Computed values

We ran HSE06@PBE on a sheet of MoTe₄Br and found that its electron affinity is 3.81 eV.
When the (010) face of ordered Al₀.₅Ga₀.₅As (space group Cm) (6.0 Å film) is calculated with rSCAN, the electron affinity is 4.53 eV.
We ran r²SCAN+rVV10 on the (101̄0) face of wurtzite silicon carbide (13.4 Å film, hydrogen-capped) and found that its electron affinity is 2.16 eV.
When the (010) face of TaNbO₅ (space group Cm) (3.8 Å film) is calculated with vdW-DF-C09, the electron affinity is 3.91 eV.
When the (101̄0) face of B8 magnesium telluride (7.2 Å film) is calculated with PBE+D4, the electron affinity is 4.05 eV.
When a sheet of InTe (indium monotelluride) (space group P6₃/mmc) (1 layer) is calculated with DFT (LDA), the electron affinity is 3.87 eV.
When the (010) face of Pb₆SeS₅ (space group C2/m) (19.2 Å film) is calculated with DFT-r2SCAN, the electron affinity is 3.98 eV.
When a sheet of WSSe (space group P3̄m1) (4 layers) is calculated with HSE06@PBE, the electron affinity is 4.06 eV.
When the (112̄0) face of MgHgZn₂O₄ (space group P3m1) (8.4 Å film) is calculated with DFT-PBE, the electron affinity is 4.88 eV.
We ran PBE+D3(BJ) on the (001) face of KF (potassium fluoride) (space group Fm3̄m) (16.3 Å film) and found that its electron affinity is 0.80 eV.
We ran HSE06@PBE on the (100) face of ordered Mg₀.₅Zn₀.₅F₂ (space group Cmmm) (13.4 Å film) and found that its electron affinity is 4.27 eV.
When a (001) film of SnSe (tin selenide) (about 12 Å thick, with S for the outermost Se) is calculated with rev-vdW-DF2, the electron affinity is 3.78 eV.
We ran DFT-PBE on the (110) face of α-copper indium diselenide (6.2 Å film) and found that its electron affinity is 4.34 eV. In experiments on CuInSe2 (I-42d), the electron affinity is 4.58 eV.
We ran optB86b-vdW on the (010) face of In₃PAsSb (space group Cm) (6.6 Å film) and found that its electron affinity is 4.56 eV.
We ran DFT-PBE on the (100) face of ordered Hf₀.₅Zr₀.₅O₂ (space group P2₁) (10.1 Å film) and found that its electron affinity is 3.90 eV.
We ran DFT-PBE on a sheet of Zr₄TeS₃Se₄ (remark: doubtful) and found that its electron affinity is 5.17 eV.
We ran r²SCAN+rVV10 on a sheet of BN (boron nitride) (space group P6̄m2) (3 layers) and found that its electron affinity is 1.05 eV. Measurements on BN (cubic, F-43m) find an electron affinity of -0.3 eV.
We ran DFT-PBEsol on the (010) surface of HfZrS4 (space group P21/c) (12.5 Å film) and found that its electron affinity is 5.51 eV.
When the (100) surface of MgFeF4 (space group Cmmm) (13.3 Å film) is calculated with DFT-PBEsol, the electron affinity is 5.41 eV.
When the (112̄0) face of LaAgO₂ (space group P6₃/mmc) (9.6 Å film) is calculated with HSEsol, the electron affinity is 1.35 eV.
We ran DFT-PBE on the (112̄0) face of Sn₂CGe (space group R3m) (7.8 Å film) and found that its electron affinity is 3.95 eV.
When the (112̄0) face of ZnSiAsBi (space group R3m) (4.2 Å film) is calculated with DFT-PBEsol, the electron affinity is 4.22 eV.
When the (110) face of BeZnO₂ (space group I4̄2d) (6.1 Å film) is calculated with DFT-PBEsol, the electron affinity is 3.74 eV.
We ran DFT-PBEsol on the (110) face of cadmium germanium phosphide chalcopyrite (10.1 Å film) and found that its electron affinity is 4.49 eV. As measured, CdGeP2 (chalcopyrite, I-42d) has an electron affinity of 3.98 eV.
We ran DFT-r2SCAN on a (110) film of CdGeAs₂ (cadmium germanium arsenide) (about 8 Å thick (on the ordered crystal's own axes)) and found that its electron affinity is 4.39 eV.
We ran LDA+SOC on the (110) surface of CsCl-type CsBr (space group Pm-3m) (12.0 Å film) and found that its electron affinity is 1.61 eV.
When the (110) face of chalcopyrite copper gallium diselenide (4.0 Å film) is calculated with HSE06+D3(BJ), the electron affinity is 3.47 eV. When CuGaSe2 (I-42d) is measured, the electron affinity is 4 eV.
We ran DFT-PBE on the (010) face of Pb₄SnS₃Te₂ (space group I4mm) (9.3 Å film) and found that its electron affinity is 3.68 eV.
We ran PBE+D3(BJ) on the (112̄0) face of GePbCSn (space group R3m) (8.1 Å film) and found that its electron affinity is 4.02 eV.
We ran PBE+D3(BJ) on the (112̄0) face of MgCdZn₂S₄ (space group P3m1) (7.8 Å film) and found that its electron affinity is 3.67 eV.
When the (010) face of mohite (dicopper tin trisulfide) (16.9 Å film) is calculated with DFT (LDA), the electron affinity is 5.02 eV.
When the (100) face of PNbS₄ (space group I4̄) (8.4 Å film) is calculated with DFT-PBEsol (remark: doubtful: the cells may differ in a second way, such as a distortion that only some of them made, so their differences needn't come from the stated change), the electron affinity is 5.34 eV.